Calculated properties

At the MS2 level, HfZrNi<sub>6</sub> intermetallic (P-6m2, No. 187) shows a calculated electronic band gap of 0.0 eV.
At the DFT (PBE) level, KO<sub>3</sub>Cl (R3m, No. 160) (at the lattice parameters of KO<sub>3</sub>Br) (remark: doubtful) shows a hole effective mass m<sub>h</sub>* harmonically averaged over directions of 5.208 m₀.
According to DFT (PBEsol), NbTaLiNaO<sub>6</sub> (R3, No. 146) ((0001) in-plane biaxial strain of -0.75%) has an ε<sub>⊥</sub> (normal to the (0001) plane) of 0.470 %.
According to DFT (r2SCAN), the magnesium zinc oxide Mg<sub>2</sub>ZnO<sub>3</sub> (P-3m1, No. 164) (-3.6% [0001] uniaxial strain, lateral dimensions fixed) has a softest optical mode frequency at q = 0 (negative if unstable) of 162.7 cm-1, a ⟨ε<sub>∞</sub>⟩ of 3.420, a directionally averaged long-wavelength refractive index of 1.849 and an extraordinary minus ordinary refractive index of -0.035.
According to PET-MAD-S 1.6 (machine-learned potential), Ga<sub>2</sub>In<sub>4</sub>P<sub>3</sub>As<sub>3</sub> (Cm, No. 8) ((001) in-plane biaxial strain of -1.5%, no out-of-plane cell relaxation) has a strain energy of 5.568 meV/atom and an average in-plane stress (tensile positive) of -2.450 GPa.
According to PBE0, SrPbTi2O6 (I4mm) has a calculated smallest valence-to-conduction band gap at the same k-point of 4.345 eV.
At the DFT (PBEsol) level, Ag3Cu3SnSb (Pmm2) (+2% biaxial strain in the (001) plane) shows a longest Ag bond length in the first coordination shell of 3.003 Å and an ε<sub>⊥</sub> (normal to the (001) plane) of -2.575 %.
At the DFT (PBE) level, Ga<sub>5</sub>SbP<sub>4</sub>As<sub>2</sub> (Cm, No. 8) (at the lattice parameters of Ga<sub>5</sub>AlP<sub>4</sub>As<sub>2</sub>) shows a density of states N(E) averaged over approximately E<sub>F</sub> ± 0.4 eV of 0.194 states/eV per atom.
According to DFT (PBEsol), the potassium lanthanum titanium oxide KLaTiO<sub>4</sub> (P4/nmm, No. 129) has a ΔE<sub>f</sub> of -3.1 eV per atom.
According to PET-OMAD-S (machine-learned potential), a sheet of ZrTiP2Cl2 (+0.5% biaxial strain in its plane) has a strain energy of 0.576 meV/atom and a mean in-plane 2D stress (positive = tensile) of 0.618 N/m.
At the GFN1-xTB (tight binding) level, rhombohedral graphite (C) ((0001) in-plane biaxial strain of -2%) shows a softest optical mode frequency at q = 0 (negative if unstable) of 734.6 cm-1.
According to rVV10, Pb2SSe (P4/nmm) has a calculated density of 7.541 g/cm3, a nearest-neighbor distance averaged over all atoms of 3.021 Å, a lattice constant a of 4.337 Å, a unit-cell parameter c of 12.30 Å and an average nearest-neighbor distance at the 3-coordinate Pb site of 3.049 Å.
At the DFT (PBEsol) level, an ultrathin sheet of lead fluoride PbF<sub>2</sub> shows a softest optical mode frequency at q = 0 (negative if unstable) of 90.59 cm-1.
According to DFT (LDA), Au<sub>3</sub>Ag<sub>3</sub>Ga<sub>2</sub> intermetallic (P-6m2, No. 187) (remark: doubtful: it includes the strain energy of another functional's geometry) has a ΔE<sub>f</sub> of -0.1 eV per atom.
According to DFT (PBE), the barium calcium magnesium oxide BaCaMg<sub>2</sub>O<sub>4</sub> (P4/mmm, No. 123) has a ΔE<sub>f</sub> of -2.4 eV per atom.
According to DFT (r2SCAN), LuScTa2O8 (Cm) has a minimum distance from Lu to its nearest neighbors of 2.098 Å and a longest Lu bond length in the first coordination shell of 2.382 Å.
At the DFT (PBEsol) level, wurtzite AlN (P6<sub>3</sub>mc, No. 186) ((0001) in-plane biaxial strain of +1.5%) shows a lattice constant a of 3.162 Å, a unit-cell parameter c of 4.942 Å, a calculated density of 3.182 g/cm3, a nearest-neighbor distance averaged over all atoms of 1.909 Å, a minimum distance from N to its nearest neighbors of 1.909 Å and a longest N bond length in the first coordination shell of 1.910 Å. Measurements on unstrained AlN (hexagonal, P63mc) find a density of 3.255 g/cm³ (298 K). Measurements on unstrained AlN (wurtzite, P63mc) find a = 3.111, c = 4.978 Å (298 K).
According to PBE+D3(BJ), ZrHfS<sub>2</sub>Se<sub>2</sub> (Pm, No. 6) (+2.4% [010] uniaxial strain, lateral dimensions fixed) (remark: without LO-TO splitting) has a maximum zone-center phonon frequency (no LO-TO splitting) of 298 cm-1.
At the DFT (LDA) level, the lanthanum yttrium oxide LaYO<sub>3</sub> (P-3m1, No. 164) shows a hole effective mass m<sub>h</sub>* harmonically averaged over directions of 7.561 m₀.
According to DFT (r2SCAN), the zirconium titanium oxide Zr<sub>2</sub>TiO<sub>6</sub> (P-3m1, No. 164) has a ΔE<sub>f</sub> of -3.5 eV per atom.
According to DFT (PBEsol), Nb<sub>4</sub>AsP<sub>3</sub> (Pmm2, No. 25) (remark: doubtful) has a density of states N(E) averaged over approximately E<sub>F</sub> ± 0.2 eV of 0.130 states/eV per atom.
At the rev-vdW-DF2 level, the zirconium tungsten sulfide ZrWS<sub>4</sub> (P2/m, No. 10) (external pressure of 1.5 GPa) shows a lattice constant a of 5.702 Å, a unit cell dimension b of 3.374 Å, a unit-cell parameter c of 5.876 Å, a calculated density of 5.924 g/cm3, a nearest-neighbor distance averaged over all atoms of 2.457 Å and a minimum distance from Zr to its nearest neighbors of 2.533 Å.
At the DFT (PBEsol) level, Nb<sub>3</sub>Mo<sub>3</sub>CoAg intermetallic (R3, No. 146) shows a density of states N(E) averaged over approximately E<sub>F</sub> ± 0.2 eV of 1.144 states/eV per atom, a spin polarization near the Fermi level of 11.27 % and a largest single-site spin moment (m<sub>max</sub>) of 1.062 μ_B.
According to PET-OMat-S (machine-learned potential), Sn2SeTe (R-3m) (+2.25% shear strain between [1-100] and [0001]) has a strain energy of 1.850 meV/atom and a σ<sub>shear</sub> of 0.889 GPa.